Simulation summary

r2SCAN meta-GGA predicts that Ga₄Sb₃P (I-42m) has a shear modulus μ of 39 GPa and a Young's modulus E of 96 GPa.
r2SCAN meta-GGA predicts that CaBeSi (P63/mmc) has a shear modulus μ of 57 GPa and a Young's modulus E of 133 GPa.
r2SCAN+rVV10 predicts that Ti₂Tl₆O₆S (Pmmn) has a shear modulus μ of 9 GPa and a Young's modulus E of 23 GPa.
r2SCAN meta-GGA predicts that MgZn4InGaO8 (R3m) has a shear modulus μ of 52 GPa and a Young's modulus E of 142 GPa.
r2SCAN meta-GGA gives magnesium aluminum telluride (Mg₄Al₂Te₇) (P2₁) a shear modulus μ of 14 GPa and a Young's modulus E of 36 GPa.
r2SCAN+rVV10 predicts that strontium iridium arsenide (SrIrAs) (P4/nmm) has a shear modulus μ of 32 GPa and a Young's modulus E of 77 GPa.
GGA-PBEsol gives Ca3MgAg3 (Cmcm) a shear modulus μ of 17 GPa and a Young's modulus E of 44 GPa.
r2SCAN+rVV10 gives Pt2SiS6 (Pnnm) a shear modulus μ of 47 GPa and a Young's modulus E of 125 GPa.
r2SCAN meta-GGA gives A15 PtMo₃ a shear modulus μ of 90 GPa and a Young's modulus E of 244 GPa.
r2SCAN meta-GGA predicts that MgAg₂SiTe₄ (I-4) has a shear modulus μ of 14 GPa and a Young's modulus E of 38 GPa.
r2SCAN meta-GGA gives Mn2FeAg3 (P4/nmm) a shear modulus μ of 32 GPa and a Young's modulus E of 87 GPa.
r2SCAN+U predicts that lithium lead nickel oxide (Li₂PbNiO₄) (P2/c) has a shear modulus μ of 48 GPa and a Young's modulus E of 125 GPa.
r2SCAN meta-GGA gives actinium titanium oxide (AcTiO₃) (Pm-3m) a shear modulus μ of 78 GPa and a Young's modulus E of 205 GPa.
r2SCAN+U gives barium tungsten oxide (Ba₃WO₆) (P2₁/c) a shear modulus μ of 39 GPa and a Young's modulus E of 103 GPa.
r2SCAN+rVV10 predicts that thallium vanadium oxide (Tl₅VO₅) (P2₁) has a shear modulus μ of 10 GPa and a Young's modulus E of 27 GPa.
r2SCAN meta-GGA gives magnesium titanium nitride (MgTi₄N₅) (I4/m) a shear modulus μ of 205 GPa and a Young's modulus E of 492 GPa.